Calculated properties

In3Al2N4As (space group #160) (under biaxial strain of -1% in the (10-10) plane) was studied in r²SCAN, where its mean density of states in a window of roughly ±0.2 eV centred on EF equals 0.049 states/eV per atom, its strain-induced change in total energy equals 2.258 meV atom⁻¹ and its average in-plane stress (tensile positive) equals -2.286 GPa.
Within MACE-MPA-0 (machine-learned potential), CaAgGe (space group #194) is found to have a formation enthalpy of -0.44 eV/atom.
VMoPtNi (space group #47) was studied in PBEsol, where its mean density of states in a window of roughly ±0.2 eV centred on EF equals 0.898 states/eV per atom, its mean magnitude of the group velocity on the Fermi surface equals 3.254 10⁵ m/s, its polycrystalline shear modulus in the Voigt-Reuss-Hill approximation equals 124.0 GPa, its E_Hill equals 321.8 GPa, its direction-averaged Drude plasma frequency equals 5.421 eV and its (ρλ)_avg over directions equals 8.038 10⁻¹⁶ Ω m².
Ba3SrTa2O9 (space group #164) was studied in MN15, where its computed Eg equals 6.64 eV.
HfWTiN3 (space group #164) was studied in HSEsol, where its computed Eg equals 0.00 eV.
NaCdAs (space group P-6m2) was studied in HSE06 (remark: doubtful: it includes the strain energy of another functional's geometry), where its formation enthalpy equals -0.34 eV/atom.
TiB (titanium monoboride) (space group #62) was studied in r²SCAN, where its mean density of states in a window of roughly ±0.2 eV centred on EF equals 0.461 states/eV per atom, its polycrystalline shear modulus in the Voigt-Reuss-Hill approximation equals 201.6 GPa, its E_Hill equals 460.6 GPa, its Poisson's ratio (Voigt–Reuss–Hill average) equals 0.142, its longitudinal sound velocity vl (polycrystalline) equals 10.27 km s⁻¹ and its polycrystalline transverse sound velocity equals 6.631 km s⁻¹. Measurements on TiB (Pnma) find a Young's modulus of 467 GPa.
Within r²SCAN, Cd3Zn2SeTe4 (space group #160) is found to have a lattice parameter a of 4.446 Å, a unit-cell edge length c of 54.73 Å, a density ρ of 5.622 g/cm^3 and an avg. NN distance rNN of 2.675 Å.
Within r2SCAN+D3(BJ)-ATM, Ge2SSe3 (space group #5) is found to have a hole effective mass (harmonic mean over directions) of 0.508 m_e.
Within r²SCAN, NbAu (space group #51) (remark: doubtful) is found to have a mean magnitude of the group velocity on the Fermi surface of 4.436 10⁵ m/s.
In2BN2P (space group #44) was studied in PBEsol, where its bulk modulus equals 137 GPa.
Lu6CoRhNi4 (space group #139) was studied in HSE06, where its total magnetic moment per atom equals 0.26 μB/atom.
Mg6Ir2Cu (space group #164) was studied in PET-OMAD-S (machine-learned potential), where its formation enthalpy equals -0.21 eV/atom.
Within HISS, YNi4Ga (space group #65) is found to have a computed Eg of 0.00 eV.
CaZnAl4 (space group #216) (at the lattice parameters of CaMgAl4) was studied in revTPSS, where its mean density of states in a window of roughly ±0.2 eV centred on EF equals 0.470 states/eV per atom.
NbSnS2Se2 (space group #187) was studied in LDA (remark: without LO-TO splitting), where its highest optical phonon frequency at Γ equals 366 cm⁻¹.
Within r2SCAN+D3(BJ), K2TlVSe4 (space group #121) (at a pressure of 0.5 GPa) is found to have an orientationally averaged electronic relative permittivity εr,∞ of 5.961 and a mean long-wavelength refractive index of 2.442.
Within AM05, SrV2O6 (strontium metavanadate) (space group #12) is found to have a formation enthalpy of -2.74 eV/atom.
Within SevenNet-0 (machine-learned potential), YLu3Sb2Se2 (space group #8) is found to have a minimum optical phonon frequency ω_min at the Γ point (imaginary modes negative) of 45.45 cm⁻¹.
TaW5 (space group Cmmm) was studied in HSE06, where its mean density of states in a window of roughly ±0.2 eV centred on EF equals 0.261 states/eV per atom.
W2Se3Te (space group P3m1) (-3% biaxial strain in the (0001) plane) was studied in GW (G0W0@PBEsol), where its computed minimum direct band gap equals 1.683 eV.
Within HSE06, Ba2Mn2FeCoP4 (space group C222) (remark: doubtful: the cells may be in different spin or electronic states, so their differences needn't come from the stated change) is found to have a V/N of 17.7 Å³/atom.
FeCo2Pt6Ni3 (space group #12) was studied in optB88-vdW (remark: doubtful: it includes the strain energy of another functional's geometry), where its formation enthalpy equals -0.10 eV/atom.
Sr2PbSnO6 (space group #14) was studied in r²SCAN, where its orientationally averaged electronic relative permittivity εr,∞ equals 4.802 and its mean long-wavelength refractive index equals 2.191.